{"formula": "La2B4O9", "sg": "P-1", "xc": "r2SCAN meta-GGA", "bulk elastic modulus [GPa]": 142}
{"formula": "C4H2CoN2O5S", "sg": "P21", "xc": "r2SCAN+rVV10", "bulk elastic modulus [GPa]": 36}
{"formula": "C10H12ClNO2", "sg": "P-1", "xc": "r2SCAN+rVV10", "bulk elastic modulus [GPa]": 12}
{"formula": "ZnNi5Se", "sg": "P4/mmm", "xc": "r2SCAN meta-GGA", "bulk elastic modulus [GPa]": 173}
{"formula": "YGd7O12", "sg": "I212121", "xc": "r2SCAN meta-GGA", "bulk elastic modulus [GPa]": 143}
{"formula": "ScAg2F6", "sg": "Pnnm", "xc": "r2SCAN meta-GGA", "bulk elastic modulus [GPa]": 33}
{"formula": "Hf2TaGe6", "sg": "C222", "xc": "r2SCAN meta-GGA", "bulk elastic modulus [GPa]": 139}
{"formula": "Hf2Mn3Fe", "sg": "R-3m", "xc": "r2SCAN meta-GGA", "bulk elastic modulus [GPa]": 106}
{"formula": "MgBiO3", "sg": "R-3", "xc": "r2SCAN meta-GGA", "bulk elastic modulus [GPa]": 132}
{"formula": "Cu2SrBaGe2", "sg": "P-3m1", "xc": "r2SCAN meta-GGA", "bulk elastic modulus [GPa]": 54}
{"formula": "C6H8KN5O2", "sg": "C2/c", "xc": "r2SCAN+rVV10", "bulk elastic modulus [GPa]": 16}
{"formula": "SnCa2Se4", "sg": "Pnma", "xc": "r2SCAN+rVV10", "bulk elastic modulus [GPa]": 37}